First-principles data

bare (100)-oriented germanium surface with asymmetric dimers in a primitive (2×2) pattern, surface Ge atom (bonded to 3 Ge, and to C of the adsorbate; 0.4 Å below the adsorbate-free surface's top heavy atom) beside the adsorbed product of the step AlMe2(OiPr) → AlMe(OiPr)* + Me*, coverage 0.78 per nm² | r²SCAN+rVV10 (remark: the product may have lower forms) | shortest Ge–Ge bond length: 2.45 Å | length of the longest germanium–germanium bond: 2.51 Å | Ge–C(ads) bond length: 1.97 Å